Q: What does r²SCAN+rVV10 on rescaled r²SCAN geometries give for I at a vacancy trap on the Ru sublattice of AlRu in Pm-3m (I next to 7 Ru and 7 Al, one Al atom moved from its own site to a site of Ru) (remark: not checked against measurements; the lowest interstitial has a host atom off its site, which may take a high barrier to reach; the small cell strains the interstitial, raising its energy)?
A: The binding energy of interstitial I to the vacancy (positive if they attract, without zero-point energy) is 6.43 eV and the binding energy of interstitial I to the vacancy (positive if they attract, with zero-point energy from r2SCAN) is 6.43 eV.